Calculated properties

Within DFT-r2SCAN, BaRhSn (P2₁3) is found to have a volume of 30.0 Å³ per atom. Within DFT-r2SCAN, YMg₂Au₄Al (R3̄m) is found to have a volume of 18.9 Å³ per atom. Within DFT-r2SCAN, SrIr₃Zn₂ (P6/mmm) is found to have a volume of 17.5 Å³ per atom. Within r²SCAN+rVV10, Cs₂Ag₂Cd (R3̄m) is found to have a volume of 45.9 Å³ per atom. Within DFT-r2SCAN, SrMgAu4Al2 (R-3m) is found to have a volume of 20.1 Å³ per atom. ScCuIn2 (I4/mmm) was studied in DFT-r2SCAN, where its volume equals 19.4 Å³ per atom. Within r²SCAN+U, Mn₁₃Fe₃O₃₂ (C2/m) is found to have a volume of 10.9 Å³ per atom. Within DFT-r2SCAN, Ba₆Bi₂Te₃O₁₈ (Immm) is found to have a volume of 15.9 Å³ per atom.